Computed values

Within PBE, Pb₂F₂ClBr (P4mm, tetragonal) is found to have a hole effective mass (harmonic mean over directions) of 1.365 m_0, an arithmetic mean of the Voigt and Reuss shear moduli of 14.08 GPa, a polycrystalline Young's modulus (Hill) of 37.01 GPa, a second-order elastic constant C11 of 70.65 GPa and a second-order elastic constant C12 of 33.74 GPa.
GaScN₂ (Cm, monoclinic) (on the lattice of GaAlN2) was studied in PBE (remark: doubtful), where its hole effective mass (harmonic mean over directions) equals 1.736 m_0.
Within PBEsol, YSc₂InN₄ (I4/mmm, tetragonal) (-0.8% uniaxial strain along [110]) (remark: doubtful) is found to have a hole effective mass (harmonic mean over directions) of 0.422 m_0.
SnSi₄C₅ (P3m1, trigonal) was studied in PBE, where its hole effective mass (harmonic mean over directions) equals 0.607 m_0, its arithmetic mean of the Voigt and Reuss shear moduli equals 149.2 GPa, its polycrystalline Young's modulus (Hill) equals 353.9 GPa, its second-order elastic constant C11 equals 409.1 GPa and its second-order elastic constant C12 equals 90.18 GPa.
Within r2SCAN+rVV10, Ga₂SeS (P6̄m2, hexagonal) (-1.2% biaxial strain in the (0001) plane) is found to have a hole effective mass (harmonic mean over directions) of 0.406 m_0, a strain energy per atom of 3.201 meV atom⁻¹ and an average in-plane stress (tensile positive) of -1.748 GPa.
MgZn2O3 (C2/m) (+1.5% biaxial strain in the (001) plane) was studied in PBEsol (remark: doubtful), where its hole effective mass (harmonic mean over directions) equals 1.700 m_0.
Within WC, Zr₃Hf₃N₈ (R3̄m, rhombohedral) is found to have a hole effective mass (harmonic mean over directions) of 0.596 m_0.
BePb₄SSe₄ (I4mm, tetragonal) was studied in rev-vdW-DF2, where its hole effective mass (harmonic mean over directions) equals 0.388 m_0.
Within LDA, W3MoSe6Te2 (Pmm2) (+1.8% shear strain between [010] and [001]) is found to have a hole effective mass (harmonic mean over directions) of 0.983 m_0.
hexagonal boron nitride (+1% uniaxial strain along [1-100]) was studied in GFN1-xTB (tight binding) (remark: doubtful), where its hole effective mass (harmonic mean over directions) equals 1.260 m_0.
Within mBJ, TiSi₂C₃ (P3m1, trigonal) (-2.25% biaxial strain in the (0001) plane, other dimensions held) is found to have a hole effective mass (harmonic mean over directions) of 0.734 m_0.
Within PBEsol, Cs₂LiGaH₄F₂ (C2/m, monoclinic) (+2% uniaxial strain along [001], other dimensions held) (remark: doubtful) is found to have a hole effective mass (harmonic mean over directions) of 0.969 m_0.